Computed values

Li2MgIn in Fm-3m, (110) single crystal, in-plane transport perpendicular to [1-10], fully diffuse surface scattering (p = 0) by r²SCAN + a Boltzmann size-effect model (remark: not checked against measurements; its bulk resistivity comes from a calculation that missed its lab check) -> electrical resistivity at T = 295 K for a square cross-section interconnect line with 5 nm width 26.6 micro-ohm cm, electrical resistivity at T = 295 K for a square cross-section interconnect line with 10 nm width 17.9 micro-ohm cm, electrical resistivity at T = 295 K for a square cross-section interconnect line with 20 nm width 13.3 micro-ohm cm
C at the Σ3 (111)[1-10] symmetric tilt grain boundary in bcc W, interstitial, 2.87 solute atoms per nm² by LAK + Landauer transport (remark: the same calculation in r2SCAN missed its lab check on pure metals' clean boundaries; the functionals differ widely on the added resistance; may not be converged) -> solute-induced increase in specific grain boundary resistance -0.12 fΩ m², specific resistance (resistance × area) 1.56 fΩ m², average reflection probability R 53.4 %, Landauer–Büttiker conductance per unit area 0.3431 ×10¹⁵ S/m²
the gas-phase ion-pair formation e⁻ + MnCpF → MnCp⁺ + F⁻ + e⁻ by PBE0-D3(BJ)//ωB97X-D3(BJ) (remark: not checked against measurements) -> thermochemical threshold Eth(0 K) 8.82 eV
N-terminated rock-salt TaN(111) / Al-terminated θ-CuAl2(110) junction, stack given from the bottom upwards, 7:3 matched surface cells, coherency strain up to 1.6%, azimuthal misorientation 17° between successive crystals' close-packed rows by DFT-r2SCAN (remark: an idealized interface) -> bottom TaN net charge per area (Bader partitioning) -5.0 e/nm², net areal Bader charge of the upper CuAl2 layer 5.0 e/nm²
α-germanium(II) telluride, Hf-on-Ge substitution (Hf_{Ge}), atoms exchanged with reservoirs of the pure elements by r²SCAN+rVV10 with HSE06 band edges (remark: not checked against measurements) -> ΔHf (EF = E_VBM + Eg/2) -1.00 eV, thermodynamically stable charge state at EF = E_VBM + Eg/2 2 e
In-doped wurtzite GaN with In on 33.3% of cation sites, (0001) film, in-plane biaxial strain -1%, a single quasi-random Ga32In16N48 configuration, best (lowest) unconstrained path found for reversing P in 48 f.u. by r²SCAN+rVV10 (remark: not checked against measurements) -> polarization reversal barrier 117.2 meV per formula unit
InGaZnO4 in the amorphous phase, Zn atom (bonded to 4 O; 3.31 Å from the defect) at interstitial H (charge +1; as a hydroxyl; nearest metals Ga at 2.3 Å, Ga at 2.4 Å, Zn at 2.6 Å, Zn at 2.6 Å and Ga at 2.9 Å) by DFT-r2SCAN (remark: not checked against measurements; a learned potential made the glass; without the cell's charged background, about 0.2 eV higher per unit of positive charge; with the core hole its sign may differ) -> initial-state contribution to the Zn 1s binding energy shift from the average over Zn atoms in the defect-free film -0.08 eV, ΔEB(Zn 1s, initial state) with respect to the same site in the defect-free cell 0.01 eV
(110) slab in vacuum with 7 cation layers cleaved from bulk rock-salt MgO (space group Fm-3m), clean surface by r²SCAN+rVV10 (remark: not checked against measurements) -> mean nearest-neighbor cation–anion distance in cation layer 1 from the surface (two-face average) 2.038 Å, mean nearest-neighbor cation–anion distance in cation layer 2 from the surface (two-face average) 2.077 Å, mean nearest-neighbor cation–anion distance in cation layer 3 from the surface (two-face average) 2.096 Å, mean nearest-neighbor cation–anion distance in cation layer 4 from the surface (two-face average) 2.091 Å
amorphous organosilica (SiCOH) with a quarter of its siloxane linkages replaced by Si-CH2-Si (represented by Si32C16O48H32), reaction Si-O + H2 → Si-H + H-O of one molecule with one Si-O bond, single typical site: bond length 1.63 Å, Si under attack with 4 O neighbors, departing O with 2 Si neighbors and a bond angle of 128° by r²SCAN+rVV10 (remark: this method missed its lab check on reaction energies; the glass is a bond-switching model) -> reaction free energy ΔG (T = 25 °C, p = 1 bar for each gas) 2.43 eV, reaction free energy ΔG (T = 400 °C, p = 1 bar for each gas) 2.90 eV, reaction free energy ΔG (T = 900 °C, p = 1 bar for each gas) 3.53 eV
bare Ru(0001), reaction [C5H6O2]H* + Ru(dmpd)2 → [C5H6O2]Ru(dmpd)* + Hdmpd (Ru(dmpd)2 = bis(2,4-dimethylpentadienyl)ruthenium) at a full inhibitor layer of acetylacetone (enol) (bound by Hacac → C5H7O2* + ½ H2; 2.5 per nm²), 1.57 nm² cell, gas at 10 Pa by transition-state theory on rev-vdW-DF2//r²SCAN+rVV10 (remark: not checked against measurements; with estimated vibrations) -> log10 of net reaction events per site per second at 150 °C, disregarding competing reactions -16.7, log10 of net reaction events per site per second at 250 °C, disregarding competing reactions -14.1, log10 of net reaction events per site per second at 350 °C, disregarding competing reactions -12.2
SiHI adsorbed on the Si-terminated C54 TiSi2(111) surface by rev-vdW-DF2 -> q_Bader(ads) -0.21 e, adsorption-induced work function change at a coverage of one adsorbate per 1.36 nm² 0.14 eV, maximum harmonic vibrational wavenumber of the adsorbate 2096 cm^-1
alpha-quartz silicon(IV) oxide in P3_221, C–C complex (C_{O}–C_{Si}), charge +2, C1 symmetry, local vibrational mode: the 4th highest of 4, shared by the defect's C and C, in a phonon gap by DFT-r2SCAN -> proportion of the vibrational mode's kinetic energy carried by the other atom of the defect's C pair 0.43, proportion of the vibrational mode's kinetic energy carried by an O neighbour 1.26 Å away from the C of the defect (greater share of 2 such neighbours) 0.18, fraction of the mode's kinetic energy on an O atom 1.26 Å from the defect's C (smaller fraction of 2 such atoms) 0.17, fraction of the mode's kinetic energy on one of the two C atoms of the defect 0.16, vibration angle from the c-axis for the other defect C atom 32 degrees
gas-phase dissociative electron attachment e⁻ + SnMeF3 → SnF3 + CH3⁻ by ωB97M-V//ωB97X-D3(BJ) (remark: not checked against measurements) -> thermochemical threshold Eth(0 K) 3.00 eV
gas-phase reaction AlF2Cl → AlFCl + F by PBE0-D3(BJ) -> Al-F bond length to the leaving ligand in the reactant 1.631 Å, overall Wiberg-Mayer bond order between the leaving ligand and the rest of the complex 0.66, relaxed stretching force constant of the bond being broken 500 N/m, Σq_Bader over the atoms of the leaving ligand, reactant state -0.86 e, vertical bond dissociation energy, electronic energy only 623 kJ mol⁻¹
the asymmetric 48.9° grain boundary (1 -4 0)/(-10 -2 7) (Σ51) in fcc Cu by DFT-PBEsol (remark: not checked against measurements) -> grain-boundary energy γGB 1.03 J/m^2
Ga-doped tetragonal (P42/nmc) Hf0.75Zr0.25O2 with Ga on 6.25% of cation sites and compensating vacancies on 1.56% of O sites, σ = 0, single SQS configuration, Hf23Zr7Ga2O63 by r²SCAN+rVV10 (remark: not checked against measurements; the tetragonal cell is distorted, and is tetragonal only on average) -> min(apc, bpc, cpc) 5.054 Å, median of the three pseudocubic lattice parameters 5.065 Å, max(apc, bpc, cpc) 5.169 Å
c-diindium trioxide, Al-on-In substitution (Al_{In}), 1 × 10²⁰ cm⁻³ defects in the +2 charge state on S6 indium sites, excluding phonon scattering by free carriers by PBEsol (partly with r²SCAN force constants) + T-matrix and Boltzmann transport (remark: the same calculation in r2SCAN missed its lab check on dopants that give free carriers; the defect's scattering is probably a little low; rough, as an atom is too loosely held to be harmonic) -> mean phonon-defect scattering rate τ⁻¹ at a frequency of 0.5 THz 0.20 ns⁻¹, mean phonon-defect scattering rate τ⁻¹ at a frequency of 1 THz 4.2 ns⁻¹, mean phonon-defect scattering rate τ⁻¹ at a frequency of 1.5 THz 35 ns⁻¹, mean phonon-defect scattering rate τ⁻¹ at a frequency of 2 THz 84 ns⁻¹, mean phonon-defect scattering rate τ⁻¹ at a frequency of 3 THz 110 ns⁻¹, mean phonon-defect scattering rate τ⁻¹ at a frequency of 4 THz 110 ns⁻¹
polar orthorhombic Hf0.5Zr0.5O2 with Ce substituting for 6.25% of the cations, (111) film with εxx = εyy = +3% in the film plane, one quasirandom Hf15Zr15Ce2O64 supercell, monodomain, index 1 for the long axis, index 3 for the polarization direction relative to fluorite by DFT (LDA) (remark: not checked against measurements) -> elastic stiffness C11 299 GPa, elastic stiffness C22 370 GPa, elastic stiffness C33 366 GPa, elastic stiffness C23 115 GPa, elastic stiffness C13 87 GPa, elastic stiffness C12 108 GPa
TaCl(NH2) → TaCl + NH2 (gas phase) by ωB97M-V//ωB97X-D3(BJ) (remark: not checked against measurements; a ground state's spin is unsure; spin-contaminated) -> bond cleavage energy at 0 K 4.59 eV
the aqueous cleavage of the Ge-O bond of Ge(OH)3-OSiH3 (a cluster model of SiGe's oxide) by HCl, 3 further explicit waters, etchant at 1 mol/L, its parts already together, associative path by ωB97M-V/SMD//B3LYP-D4 (remark: this method missed its lab check) -> free energy of the product complex with respect to the isolated reactants at 25 °C 14.5 kJ mol⁻¹
adsorbed TiCl4 on amorphous HfO2 at an OH coverage of 6.7 groups per nm², intact molecule, surface coverage 0.84 nm^-2 by RPBE-D3//r²SCAN+rVV10 (remark: not checked against measurements; one small patch, and a learned potential made the glass; a bond of the surface opens) -> binding energy to the surface (negative if bound) -1.85 eV
aqueous reaction HF + H8O6Si4 (SMILES O[Si]1(O)O[SiH2]O[SiH2]O[SiH2]O1) → SiF(OH)2(OSiH2OSiH2OSiH2OH), undissociated species, c = 1 mol/L, pure H2O as implicit solvent only by ωB97M-V/SMD//B3LYP-D4 (remark: checked against only a few measurements; the continuum hydrates HF too weakly) -> Gibbs free energy of reaction at 25 °C -5.7 kJ mol⁻¹, electronic reaction energy ΔE -48.8 kJ mol⁻¹
monoclinic zirconium(IV) oxide, F-on-O substitution (F_{O}), charge 0, spin 1/2, on the O site with 3 Zr at a mean 2.09 Å, about C1 symmetry, nucleus: Zr with 7 O at 2.03 to 2.29 Å, 3.95 Å from the atom with the most spin by PBEsol on HSE06 geometries (remark: not checked against measurements) -> ⁹¹Zr quadrupole coupling constant CQ -27.7 MHz
LaRh3Si2 in P6/mmm, r2SCAN structure by LAK + Boltzmann transport with a constant mean free path (remark: the same calculation in r2SCAN missed its lab check; so anisotropic that a polycrystal's value can lie far from the mean) -> ordinary RH at 295 K (H ∥ a, low-field limit, negative if electron-like) 3.13 ×10⁻¹⁰ m³/C, ordinary weak-field Hall coefficient at 295 K with the field along the c axis (negative for electron-like carriers) -12.1 ×10⁻¹⁰ m³/C, ordinary Hall coefficient R0 in the weak-field limit at 295 K, averaged over directions (negative for electron-like carriers) -1.94 ×10⁻¹⁰ m³/C